Simulation summary

1. BaCu₃ (#194): r²SCAN interband contribution to ε2 at 3 eV 6.3, interband contribution to ε2 at 5 eV 4.4
2. CeHgF₆ (#225): HSE theoretical energy band gap 4.2 eV
3. C₂₀H₁₆N₆O₈S₂ (#2): r²SCAN+rVV10 nearest-neighbour bond length d(C–S) 1.73 Å
4. Rb₃Ag₂PbCl₉ (#164): r²SCAN+rVV10 mean Rb Bader volume 30.0 Å^3, mean Ag Bader volume 16.1 Å^3, mean Pb Bader volume 19.5 Å^3, mean Cl Bader volume 31.2 Å^3
5. Mg₂Al₂Po₅ (#164): r²SCAN+rVV10 bulk modulus B0 30 GPa
6. Ba₃Fe₂Ta₆O₂₁ (#15): r²SCAN+U heat of formation -3.1 eV/atom
7. Ca₃Ni₂Zn₇ (#166): r²SCAN Ni 3d orbital occupancy per atom 9.1, centroid of the occupied Ni 3d PDOS (EF = 0) -1.60 eV, Zn 3d orbital occupancy per atom 10, centroid of the occupied Zn 3d PDOS (EF = 0) -7.44 eV
8. Ti₅Ru₄Cu (#123): r²SCAN shear modulus 96.5 GPa, E-modulus 250 GPa, Poisson's ratio 0.30, crystallographic density Dx 8.16 g/cm3, bulk modulus under hydrostatic loading 205 GPa, A^U 0.15